{"formula": "H at the [11̄00](112̄3) STGB in hcp Ru (tilt axis [11̄00], boundary plane (112̄3))", "case": "solute coverage of one atom per 0.83 nm²", "xc": "r2SCAN", "remark": "not checked against measurements; the host has moments that may be an artifact", "energy change on moving the solute from an interstitial site in bulk Ru to its most stable site on either fracture surface [eV]": -0.99}